InP: the InP(110) surface with 2 O and 2 H added, and 3 In removed, structure 99c928; r2SCAN meta-GGA; net change in energy since the start -3.38 eV
SrIrO3 on AO-ended BaZrO3 at −1.5% strain, with Sr and Ti in its skin; PBEsol; electron Schottky barrier 1.84 eV; ideal work of separation 3.41 J/m2